{"formula": "MoSi2-type Au2Al", "sg": "I4/mmm", "xc": "DFT (r2SCAN)", "cell parameter a [Å]": 3.336, "c lattice constant [Å]": 8.829}
{"formula": "HfNb2Ti3C6", "sg": "C2/m, monoclinic", "case": "Si replacing C (site 2 of 2), sublattice concentration 1/18", "xc": "DFT (r2SCAN)", "cell parameter a [Å]": 5.499, "unit cell dimension b [Å]": 9.517, "c lattice constant [Å]": 5.459, "avg. dopant–NN distance (6 neighbors) [Å]": 2.394, "lattice volume change on a per-atom basis [%]": 2.882}
{"formula": "Sc6Sb5Se", "sg": "C2/m, monoclinic", "xc": "DFT (r2SCAN)", "cell parameter a [Å]": 7.128, "unit cell dimension b [Å]": 12.33, "c lattice constant [Å]": 7.125}
{"formula": "diplatinum silicide", "sg": "P31m, trigonal", "case": "Li replacing Si (9-fold site), sublattice concentration 1/9", "xc": "DFT (PBEsol)", "cell parameter a [Å]": 6.437, "c lattice constant [Å]": 3.577, "avg. dopant–NN distance (9 neighbors) [Å]": 2.507, "lattice volume change on a per-atom basis [%]": -0.736}